Simulation summary

formula & symmetry & case & functional & remark & result \\
\hline
ordered AlP$_{0.5}$As$_{0.5}$ & No. 156 & under an applied pressure of 1 GPa & DFT-r2SCAN & - & lattice constant a 3.917 Å; lattice constant c 6.441 Å; density 3.102 g/cm³; mean distance to the nearest neighbour 2.386 Å; shortest distance from Al to its first shell of neighbours 2.370 Å; longest distance from Al to its first shell of neighbours 2.452 Å \\
CaPbGa2O5 & Cm & - & DFT-HSE06 & doubtful: it includes the strain energy of another functional's geometry & energy of mixing from Ca2Ga2O5 and Pb2Ga2O5 in the Ima2 structure 16.48 meV/atom \\